compound, space group, case, functional, remark, result
Ru1 Sb2 Zr5, No. 60, -, GGA-PBEsol, -, mass per unit volume 7.96 g cm⁻³; energy above the lowest-energy combination of other phases 55 meV per atom; D(E_F) 0.90 per eV per atom
In3 Sc1 Se6, No. 146, -, HSE, -, calculated minimum direct band gap 1.35 eV; calculated SOC-corrected band gap 1.16 eV
Ni5 Ta1 Zn2, No. 139, "(114) slab, ISPIN = 1", r²SCAN, -, surface energy γ 2.14 J m⁻²
Ta5Pd2, I4/mmm, (001) surface, r²SCAN, "on (001), next to Pd", r2SCAN CH₄(g) dissociative chemisorption barrier 1.304 eV; r2SCAN saddle-point energy for CH₄ dissociation 1.30 eV
SrPd4Bi2, P42/mnm, -, r²SCAN, -, compression modulus 91 GPa
Bi1 Er1 O6 Sr2, No. 14, -, r²SCAN, -, shear modulus of elasticity 72 GPa; Young's modulus E 183 GPa
zabuyelite (Li2CO3), C2/c, -, DD-RSH-CAM, -, "calculated smallest vertical gap relative to the band gap E_g, both from DD-RSH-CAM 0.12 eV"
Al1 Fe5 Mn2, No. 123, (113) slab, r²SCAN, -, work function Φ 4.50 eV